Calculated properties

β-Si3N4(0001) (6.0 NH2/nm², 6.0 NH/nm²), C atom (in a molecule with no bond to the surface; bonded to 3 C and Hf; one of 2 alike) of intact adsorbed Hf(MeCp)2Me(OMe), surface concentration Γ = 0.67 nm⁻² by r2SCAN ΔSCF on r2SCAN+rVV10 geometries (remark: its lab check passed, but had no case like this) => C 1s binding energy (referenced to the vacuum level of the adsorbate-free surface, calibrated to one measured line) 288.98 eV
corundum (Al2O3), Ca(Al), charge 0, spin 1/2, about C1 symmetry, nucleus: O with 3 Al at 1.86 to 1.96 Å, 1 O at 2.12 Å and 1 Ca at 2.15 Å, with the most spin by HSE06 => ¹⁷O HFC principal value Aii (lowest in magnitude) 7.72 MHz, ¹⁷O principal hyperfine coupling constant (middle by magnitude) 8.26 MHz, ¹⁷O A-tensor eigenvalue of largest magnitude -223 MHz, core correction A1c to the ¹⁷O Fermi-contact hyperfine coupling 64.2 MHz
gaseous CoCp(thf), name: (cyclopentadienyl)(tetrahydrofuran)cobalt by B2GP-PLYP-D3(BJ)//ωB97X-D3(BJ) (remark: not checked against measurements; the ion is at best metastable; a dipole-bound anion wouldn't show in this basis) => AEA to a weakly bound anionic complex of fragments -0.30 eV
amorphous indium gallium zinc oxide with an atomic ratio of In:Ga:Zn = 2:1:1, Zn atom (bonded to 4 O; 3.31 Å from the defect) at interstitial H (charge -1; as H on metal; nearest metals In at 1.8 Å, In at 2.1 Å, In at 2.8 Å, Ga at 3.1 Å and In at 3.2 Å) by HSE06 on r2SCAN geometries (remark: such values missed their lab check; a learned potential made the glass; usually not the lowest form at this charge) => C_Q(⁶⁷Zn) 39.6 MHz
reaction TiBr4* + H* → TiBr3* + HBr* on Al-terminated γ-TiAl(110) precovered with 8.8 H per nm², 1.37 nm² of surface per periodic cell by RPBE//rev-vdW-DF2 (remark: the layer rearranges into a higher form than its reference, and a lower one may exist; the path's real top is probably higher; only an estimate, as no saddle converged) => barrier height from the separately adsorbed reactants 2.40 eV
SrTiO3 in the cubic Pm-3m structure with 4.17% of the O atoms replaced by H (2.1×10²¹ cm⁻³), periodic charge-neutral doping, pristine r2SCAN lattice constants, SOC not included by LAK on r2SCAN geometries (remark: not checked against measurements) => Fermi energy referenced to the CBM (RBA, dopant-free host, same electron density) 0.214 eV, rigid-band DOS at EF of the host at the same n-type carrier concentration 1.7e+22 per eV per cm³
near-interface O vacancy in HfO2/SiO2/strained Si0.75Ge0.25(001) (in-plane lattice constant of Si), 1.3 Å into amorphous SiO2 from interface 1, the upper Si0.75Ge0.25(001) face against SiO2, site bonded to 2 Si by HSE06 (remark: one site in one model; a metastable level; not converged with the cell's size; this method missed its lab check) => trap energy ET − EV for the +2/+1 transition, with respect to the Si0.75Ge0.25 valence band 0.16 eV, conduction band minimum of Si0.75Ge0.25 minus the (+2/+1) charge transition level 0.76 eV, (+2/+1) charge transition level above the a-SiO2 VBM 4.28 eV, conduction band minimum of amorphous SiO2 minus the (+2/+1) charge transition level 3.19 eV, (+2/+1) charge transition level above the a-HfO2 VBM 3.61 eV, conduction band minimum of amorphous HfO2 minus the (+2/+1) charge transition level 1.95 eV
low-cristobalite SiO2(101) carrying 4.9 single silanol (≡Si–OH) sites per nm², etch step (*O)SiF(CH3)2 + HCl(g) → *OH + SiClF(CH3)2(g) (HCl breaking the last Si-O back bond), computational cell spanning 1.63 nm² in the surface plane by HSE06-D3(BJ)//r2SCAN+rVV10 => calculated thin-slab energy gap before the reaction step, taking surface states into account 7.29 eV, E_HOMO (slab, before reaction, vs. vacuum) -8.41 eV, slab conduction band minimum (CBM) including surface states, relative to vacuum, before reaction -1.11 eV, calculated thin-slab band gap including surface states at the transition state 6.61 eV, calculated E_LUMO − E_HOMO of the reacted thin slab (surface states counted, any gas product removed) 7.75 eV, slab HOMO energy vs. vacuum after reaction, with any gas-phase product removed -9.19 eV
amorphous indium gallium zinc oxide with an atomic ratio of In:Ga:Zn = 3:2:1, O atom (bonded to 2 In and 2 Ga; 2.51 Å from the defect) at an O vacancy holding one H (charge -1; as H on metal; the missing O was bonded to 2 In and 2 Ga; nearest metals Ga at 1.7 Å, Ga at 1.9 Å, In at 2.9 Å, In at 3.4 Å and In at 3.4 Å) by r2SCAN (remark: not checked against measurements; a learned potential made the glass; it may ionize in a larger cell; metals trap two of the electrons, and in HSE06 such forms are almost never as stable as charge +1; includes a lasting rearrangement of the glass; without the cell's charged background, about 0.2 eV higher per unit of positive charge; with the core hole its sign may differ) => initial-state chemical shift of the O 1s binding energy from its mean in the defect-free film 0.58 eV, initial-state O 1s core-level shift (CLS) from the same atom's binding energy in the pristine structure 0.22 eV
bare TiN(111), ending in Ti, surface Ti atom (bonded to 3 N, and to 3 O of the adsorbate; 0.1 Å above the adsorbate-free surface's top heavy atom) beside reacted RuO4 (split into Ru (on Ti) and 4 × O (on Ti)), surface concentration Γ = 1.08 nm⁻² by PBEsol ΔSCF on r2SCAN+rVV10 geometries (remark: its lab check passed, but had no case like this; its calibration, in a metal, may not carry over; other products may be lower) => Ti 2p3/2 binding energy (referenced to the Fermi level, calibrated to one measured line) 455.27 eV
InSb (space group F-43m) doped with 4.5×10²⁰ cm⁻³ As occupying 3.12% of the Sb sublattice, neutral dopants in a periodic supercell, lattice constants fixed at the undoped r2SCAN+rVV10 values, without SOC by TASK on r2SCAN geometries (remark: the same calculation in HSE06 missed its lab check) => calculated change in Eg with doping (host-like valence edge to host-like conduction edge) -0.062 eV
AlN, Fe(Al), charge -1, spin 2, about Cs symmetry, nucleus: Al with 4 N at 1.84 to 1.91 Å, 3.11 Å from the atom with the most spin, mean of 2 alike by HSE06 (remark: the isotropic part lacks core polarization) => ²⁷Al Fermi contact coupling A_iso 1.89 MHz, ²⁷Al dipolar hyperfine coupling b (A∥ = a_iso + 2b) 0.59 MHz
amorphous indium gallium zinc oxide with an atomic ratio of In:Ga:Zn = 2:3:1, Ga atom (bonded to 4 O; 3.64 Å from the defect) at an O vacancy (charge +2; the missing O was bonded to 3 In; nearest metals In at 2.2 Å, In at 2.4 Å, In at 2.7 Å, Ga at 2.8 Å and Zn at 3.3 Å) by HSE06 on r2SCAN geometries (remark: such values missed their lab check; a learned potential made the glass) => ⁷¹Ga quadrupole coupling constant (C_Q) -13.9 MHz
rutile TiO2 [P42/mnm, no. 136], Rh(Ti), spin magnetic moments of 3 and 2 μB in charge states +2 and +1, respectively by r2SCAN (remark: depends on the cell's size; the host also self-traps holes; from an extrapolated curve; such barriers missed their lab check, and real ones can be far lower) => classical barrier for hole capture at charge state +1 (configuration-coordinate diagram) 0.16 eV, hole capture barrier from Marcus theory (initial charge state +1) 0.16 eV
Ge(110) surface with each topmost Ge atom bonded to one H atom, etch step (*Ge)(*GeH)2GeF + HCl(g) → (*GeH)2GeClF + *GeH (HCl breaking the Ge-Ge back bond), computational cell spanning 1.36 nm² in the surface plane by transition-state theory on r2SCAN+rVV10 (remark: this method missed its lab check on barriers) => log10(r/s⁻¹) for barrier crossing per vacant site from the gas at 1 Torr and 25 °C -22.2, log10(r/s⁻¹) for barrier crossing per vacant site from the gas at 1 Torr and 250 °C -11.2, log10(r/s⁻¹) for barrier crossing per vacant site from the gas at 1 Torr and 600 °C -5.3, base-10 logarithm of the first-order rate constant in s⁻¹ for reaction of the adsorbed reactant at 25 °C -17.8, base-10 logarithm of the first-order rate constant in s⁻¹ for reaction of the adsorbed reactant at 250 °C -4.8, base-10 logarithm of the first-order rate constant in s⁻¹ for reaction of the adsorbed reactant at 600 °C 2.1
bare GaAs(110), band of the symmetric N-C stretch of CH3 bonded to N (one mode per cell) at the reacting site after the step SiMe3(NMe2) → SiMe3* + NMe2*, cell covering 1.4 square nanometres by PBEsol (remark: not checked against measurements; the product may have lower forms) => per-cell infrared absorption intensity for light polarized normal to the surface 14 km/mol
the reaction SiClCH3* → SiCH3* + Cl* on Ni/Si-terminated NiSi(010) (axes b < a < c) by optB88-vdW//rev-vdW-DF2 (remark: not checked against measurements) => reaction energy at infinite separation of the adsorbed species -0.21 eV
activated complex in the gas-phase protolytic reaction NbF5 + CH3C(O)OH → Nb(CH3C(O)O)F4 + HF, on the singlet surface by ωB97X-D3(BJ) => r(H–F) for the bond being formed 0.98 Å, H–F Mayer bond order (forming bond) 0.82
reaction [Au(HSO4)(H2O)3]²⁺ ⇌ [Au(HSO4)(OH)(H2O)2]⁺ + H⁺ in aqueous solution, ligand, in any protonation state: sulfate by PBE0-D3(BJ)/SMD//B3LYP-D4 with no outer waters and a literature proton hydration energy (remark: the same calculation in ωB97M-V/SMD missed its lab check; the method's mean absolute error on like measurements is 4.1 log units) => pKa value at 25 °C -16.2
the gas-phase ligand exchange GaF3 + BBr3 → GaBrF2 + BBr2F by PBE0-D3(BJ)//ωB97X-D3(BJ) (remark: not checked against measurements) => ΔH_rxn at 298 K -114.3 kJ mol⁻¹
aqueous [Hf(C9H6NO)(OH)(H2O)5]²⁺ ion, dodecahedral, singlet, ligand bound by 1 phenolic O and 1 ring N; ligand, in any protonation state: 8-hydroxyquinolinate by B3LYP-D4/C-PCM with no outer waters => r(Hf–O_phenolic) 2.075 Å, Hf–N(ring) bond length 2.377 Å, Hf–OOH distance 2.002 Å, shortest hafnium–water bond length 2.253 Å, longest Hf–O(H2O) bond 2.369 Å
amorphous Ga-Zn oxide (Ga:Zn = 5:1), H atom (of a hydroxyl; nearest O at 0.970 and 2.35 Å; its O has Ga at 2.01 Å (which has 4 O), Ga at 2.01 Å (3 O)) at interstitial H (charge -1; as a hydroxyl; nearest metals Ga at 2.4 Å, Ga at 2.5 Å, Ga at 2.6 Å, Ga at 3.1 Å and Ga at 3.2 Å) by LAK on r2SCAN geometries (remark: such values missed their lab check, which had only other elements; a learned potential made the glass; metals trap two of the electrons; includes a lasting rearrangement of the glass) => C_Q (e²qQ/h) of ²H 0.290 MHz, EFG asymmetry parameter η 0.04
polar orthorhombic (Pca21) Hf0.75Zr0.25O2 with Gd on 12.5% of the cation sites and compensating vacancies on 3.12% of the O sites, stress-free, one quasi-random Hf21Zr7Gd4O62 cell by r2SCAN (remark: not checked against measurements) => a-axis lattice constant 5.281 Å, lattice parameter b 5.087 Å, cell parameter c 5.141 Å
unsupported (010) nanosheet comprising 6 cationic layers of antipolar Pbca-Hf0.5Zr0.5O2, hkl for a 10.0 × 5.2 × 5.1 Å cell, Hf/Zr planes alternating, 2 × (O → 2 F) per face per 51 Å² by one-shot HSE06 on r2SCAN+rVV10 orbitals and geometries (remark: not checked against measurements; the k-mesh can miss a band edge) => bulk-referenced EA on the higher-vacuum-level side of the slab 3.46 eV, χ (bulk CBM, lower-E_vac side) 3.29 eV
amorphous HfO2 with 6.7 OH groups/nm², surface O atom (bonded to H and Hf, and to Hf of the adsorbate; accepting an H bond from O; 2.1 Å below the adsorbate-free surface's top heavy atom) beside the adsorbed product of the step O-Hf(NMe2)3* + H2O → O-Hf(NMe2)2(OH)* + HNMe2 (earlier: Hf(NMe2)4 binds at O-H and loses NMe2 as HNMe2), surface concentration Γ = 0.84 nm⁻² by r2SCAN on r2SCAN+rVV10 geometries (remark: one small patch, and a learned potential made the glass; the product may have lower forms) => net Bader charge of the oxygen atom in the ground state -1.31 e, final-state Bader charge of O, including the core-hole charge -0.87 e
β-ZrF4 (100) surface, ligand transfer F* + Ga(CH3)3 → CH3* + GaF(CH3)2, which hands CH3 to a top Zr atom (originally bonded to 6 F), simulation cell with a 1.54 nm² cross-section parallel to the surface by r2SCAN+rVV10 (remark: not checked against measurements) => E_ads of the reactant prior to reaction (more negative = stronger binding) -0.95 eV, reaction energy from the separated reactants to the separated products 1.01 eV, energy change from the separated reactants to the products as adsorbed, desorption not included -1.01 eV, energy change on desorption of the gaseous product 2.02 eV
H-terminated Ge(001)-(2×1), reaction CH3(g) + H* → CH4(g) (abstraction by a radical) at a surface Sn atom next to Ge, cell cross-section 2.56 nm² parallel to the surface by rev-vdW-DF2//r2SCAN+rVV10 (remark: not checked against measurements) => reaction energy from separated reactants to separated products -2.06 eV, E_rxn with the gaseous product still adsorbed, relative to the separated reactants -2.18 eV, ΔE_des of the gaseous product 0.12 eV
Rh [Fm-3m], H-N pair (interstitial H and interstitial N), 108-site supercell, 3.94 Å apart, sharing 1 host neighbour, H beside 6 Rh, N beside 6 Rh by PBEsol on rescaled r2SCAN geometries (remark: not checked against measurements) => pair binding energy (positive when binding is favorable) -0.071 eV
α-Ga2O3 (R-3c) with a 6.25% Ti fraction on the Ga sublattice (2.6×10²¹ cm⁻³), periodic neutral doping, host r2SCAN lattice, site symmetry 1, without spin-orbit coupling by r2SCAN (remark: not checked against measurements; another form is close in energy, and other methods may prefer it) => calculated change in Eg with doping (host-like valence edge to host-like conduction edge) 0.259 eV
breaking of the Si–O bond (Si(OH)2-O in ring Si(OH)2O(SiH2O)3, cluster model of SiO2) by HF in aqueous solution, 3 additional explicit water molecules, 1 M etchant, associative mechanism by B3LYP-D4/C-PCM (remark: this method missed its lab check) => Gibbs free energy rise ΔG (25 °C, between the two barrier-defining points of ωB97M-V) 70.8 kJ mol⁻¹
GaN, Mn(Ga)-V(N) pair, spin magnetic moments of 4 and 3 μB in charge states +3 and +2, respectively by HISS (remark: a lower electronic state was found; such barriers missed their lab check, and real ones can be far lower) => classical barrier for hole capture at charge state +2 (configuration-coordinate diagram) 0.00 eV, hole capture barrier from Marcus theory (initial charge state +2) 0.00 eV
hydroxylated monoclinic ZrO2(-111), with 4.5 bridging OH per nm², C atom (in C9H24HfN3; bonded to 3 H and N; one of 3 alike) of the adsorbed product of the step O-H* + Hf(NEtMe)4 → O-Hf(NEtMe)3* + HNEtMe, coverage 0.75 per nm² by PBEsol ΔSCF on r2SCAN+rVV10 geometries (remark: not checked against measurements; the product may have lower forms) => C 1s core-level shift (CLS) vs. C bonded to 3 H and N in gas-phase TEMAH, averaged over 4 such atoms -0.50 eV